Computed values

r2SCAN+rVV10 gives a free-standing HfO<sub>2</sub> slab (parent phase: polar orthorhombic Pca21, orientation: (011), cation layers: 4) (polar axis c, with 1 × (F⁻ added on the positive face and O replaced by F on the negative face) per 37 Å² cell) (remark: not checked against measurements) a surface energy (mean of both faces, relative to the crystal and free HF and H2O at 0 K) of 1.2 J/m2, an energy relative to the bulk monoclinic (P21/c) phase and free HF and H2O at 0 K of 718.5 meV per cation, an energy of the crystal that it was cut from relative to the bulk monoclinic (P21/c) phase of 44.8 meV per cation, an energy change from the bare film (per pair of charges put on the faces, taking up HF and giving off H2O, negative if favorable) of -4.463 eV, a vacuum level at the polarization's positive face minus that at its negative face of 1.89 eV and a change in ionisation energy from the bare film (from the bulk band edge, mean of both faces) of 1.06 eV.
r2SCAN+rVV10 gives a free-standing Hf<sub>0.5</sub>Zr<sub>0.5</sub>O<sub>2</sub> slab (parent phase: polar orthorhombic Pca21, orientation: (001), cation layers: 6) (polar axis c, Hf and Zr in alternate planes, with 1 × (NH2⁻ added on the positive face and H⁺ added on the negative face) per 26 Å² cell) (remark: not checked against measurements) a surface energy (mean of both faces, relative to the crystal and free NH3 at 0 K) of 1.6 J/m2, an energy relative to the bulk monoclinic (P21/c) phase and free NH3 at 0 K of 491.1 meV per cation and an energy of the crystal that it was cut from relative to the bulk monoclinic (P21/c) phase of 39.3 meV per cation.